Simulation summary

Compound	Space group	Method	Remark	Alloy formation energy referenced to the Im-3m phases of gold and tungsten [meV atom⁻¹]
WAu3	Fm-3m	DFT-PBE	doubtful: the cell and its end members may not have kept one structure	513.9